Simulation summary

Cd2HgSeTe2 in Cm was studied in Stillinger-Weber (force field) (remark: without LO-TO splitting), where its highest phonon wavenumber at q = 0 (without LO–TO splitting) equals 233 cm⁻¹. copper molybdate in Cmcm was studied in PET-OMat-S (machine-learned potential) (remark: without LO-TO splitting), where its highest phonon wavenumber at q = 0 (without LO–TO splitting) equals 887 cm⁻¹. In3CuPt2La3 in P-62m was studied in SevenNet-l3i5 (machine-learned potential) (remark: without LO-TO splitting), where its highest phonon wavenumber at q = 0 (without LO–TO splitting) equals 134 cm⁻¹. Cu4ScP2 in R-3m was studied in DFT-PBEsol (remark: without LO-TO splitting), where its highest phonon wavenumber at q = 0 (without LO–TO splitting) equals 321 cm⁻¹. Y3Te2S2 in C2/m was studied in DFT-PBEsol (remark: without LO-TO splitting), where its highest phonon wavenumber at q = 0 (without LO–TO splitting) equals 282 cm⁻¹. SnSc2MgO6 in P-3m1 was studied in MACE-MPA-0 (machine-learned potential) (remark: doubtful: it relaxed to a cell whose proportions differ from the given one's by over 8%; without LO-TO splitting), where its highest phonon wavenumber at q = 0 (without LO–TO splitting) equals 824 cm⁻¹. WK3S4 in I-43m was studied in DFT-PBEsol (remark: without LO-TO splitting), where its highest phonon wavenumber at q = 0 (without LO–TO splitting) equals 427 cm⁻¹. Within DFT-PBEsol, FrICl2 in R-3m (remark: without LO-TO splitting) is found to have a highest phonon wavenumber at q = 0 (without LO–TO splitting) of 263 cm⁻¹. Ag5Cu3 in C2/m was studied in SevenNet-l3i5 (machine-learned potential) (remark: without LO-TO splitting), where its highest phonon wavenumber at q = 0 (without LO–TO splitting) equals 214 cm⁻¹. Within DFT-PBEsol, Ni2Cu3Al3 in P-62m (remark: without LO-TO splitting) is found to have a highest phonon wavenumber at q = 0 (without LO–TO splitting) of 378 cm⁻¹. Within PET-OMat-S (machine-learned potential), RhSn4 in P4/nbm (remark: without LO-TO splitting) is found to have a highest phonon wavenumber at q = 0 (without LO–TO splitting) of 159 cm⁻¹. Within DFT-PBEsol, Sc6SiSe5 in C2/m (remark: without LO-TO splitting) is found to have a highest phonon wavenumber at q = 0 (without LO–TO splitting) of 376 cm⁻¹. Within MACE-MPA-0 (machine-learned potential), Al2SrBa in Cmcm (remark: without LO-TO splitting) is found to have a highest phonon wavenumber at q = 0 (without LO–TO splitting) of 298 cm⁻¹. MgMnPd6 in I4mm was studied in PET-OMat-S (machine-learned potential) (remark: without LO-TO splitting), where its highest phonon wavenumber at q = 0 (without LO–TO splitting) equals 247 cm⁻¹. Within PET-OMat-S+D3(BJ) (machine-learned potential), Hg3S2Se in P3m1 (remark: without LO-TO splitting) is found to have a highest phonon wavenumber at q = 0 (without LO–TO splitting) of 267 cm⁻¹. Within MACE-MPA-0 (machine-learned potential), Cu4Ni4Pt in I4/mmm (remark: without LO-TO splitting) is found to have a highest phonon wavenumber at q = 0 (without LO–TO splitting) of 237 cm⁻¹.